DFT results

Task: estimate the r²SCAN+rVV10 result for β-zinc chloride in P21/c, monoclinic.
Answer: mean electron effective mass 0.43 m_e

Task: estimate the r²SCAN+rVV10 result for C13H12ClN3O4 in C2/c, monoclinic.
Answer: mean electron effective mass 10.00 m_e

Q: What does r²SCAN+rVV10 give for Sr3GeSe4 in Pmm2?
A: The mean electron effective mass is 0.60 m_e.

Q: What does r²SCAN+rVV10 give for Sn2Sb2Te5 in P-3m1, trigonal?
A: The mean electron effective mass is 0.17 m_e.